Crystal & Symmetry & Method & Remark & Net magnetic moment [μB per atom] \\
\hline
MnPd$_{15}$Se$_{32}$ & P1 & r²SCAN+rVV10 & the magnetic order is undecided & 0.00 \\
TbNiIrAs2 & P4/nmm & r2SCAN meta-GGA & 4f moments left out & 0.00 \\
AgZnAuSiS$_4$ & I$\bar{4}$ & r²SCAN+rVV10 & - & 0.00 \\
Pb$_{15}$RhS$_{32}$ & C2 & HSE06 hybrid DFT & the magnetic order is undecided & 0.01 \\
Nd$_4$O$_5$Se & P$\bar{3}$m1 & r2SCAN meta-GGA & 4f moments left out & 0.00 \\
CsIO3 & R3m & r2SCAN meta-GGA & - & 0.00 \\
InAs$_3$O$_9$ & Cc & r2SCAN meta-GGA & - & 0.00 \\
Mg$_3$Be$_4$Te$_7$ & C2 & r2SCAN meta-GGA & - & 0.00 \\
BaHf(BO$_3$)$_2$ & R$\bar{3}$ & r²SCAN+rVV10 & - & 0.00 \\
Sr$_2$Bi$_3$FeO$_{12}$ & C2/m & r2SCAN meta-GGA & - & 0.00 \\
NbVO5 & P4/n & r²SCAN+rVV10 & - & 0.00 \\
Cr$_2$GeB$_2$ & P$\bar{4}$m2 & r2SCAN meta-GGA & - & 0.00 \\
Hf$_6$BiN$_2$ & C222$_1$ & r2SCAN meta-GGA & - & 0.00 \\
K2La2S3 & R-3m & r²SCAN+rVV10 & - & 0.00 \\
Lu6Mg5Ge5O24 & I-42d & r2SCAN meta-GGA & - & 0.00 \\
Rh$_2$TiSn & I4/mmm & GGA-PBEsol & - & 0.00 \\
NbV9O10 & I41/a & r²SCAN+U & - & 0.00 \\
Dy$_9$Y$_6$H$_4$O$_{15}$F$_{11}$ & Cm & r2SCAN meta-GGA & 4f moments left out & 0.00 \\
LiCd$_2$Zn$_2$AlS$_6$ & I$\bar{4}$2d & r²SCAN+rVV10 & - & 0.00 \\
CdIn$_2$As$_2$Te & P3m1 & r²SCAN+rVV10 & - & 0.00 \\
Yb2LuTaO6 & P21/c & r2SCAN meta-GGA & - & 0.00 \\
Ir$_7$Si$_4$ & R$\bar{3}$m & r2SCAN meta-GGA & - & 0.00 \\
ScZr$_{11}$N$_{16}$ & C2/m & r2SCAN meta-GGA & - & 0.00 \\
B2 SrO & - & r2SCAN meta-GGA & - & 0.00 \\
CaTe$_3$ & P4/mmm & r²SCAN+rVV10 & - & 0.00 \\
Zn$_2$Sn$_5$Te$_8$ & R$\bar{3}$m & r2SCAN meta-GGA & - & 0.00 \\
Sc$_3$ZrAs$_4$ & Pm$\bar{3}$m & r2SCAN meta-GGA & - & 0.00 \\
Cu5MnSe4 & Imma & r2SCAN meta-GGA & - & 0.40 \\
antiperovskite Fe$_3$ZnC & - & OFR2 & - & 0.82 \\
Hf$_6$Tl$_3$C$_4$ & P$\bar{6}$m2 & r2SCAN meta-GGA & - & 0.00 \\
Lu$_5$Cu$_4$Zr$_{10}$N$_{20}$ & Cm & r2SCAN meta-GGA & the magnetic order is undecided & 0.03 \\
NaCuAl$_2$Si & I4/mmm & r2SCAN meta-GGA & - & 0.00 \\